Calculated properties

crystal  space group  theory  result  experiment
Mg3Nb2O8  C2/m  HISS  cell volume per atom 11.6 Å3/atom  -
zinc-blende GaN  F-43m  EV93  calculated band gap 2.01 eV  band gap 3.3 eV (zincblende, 0 K, direct)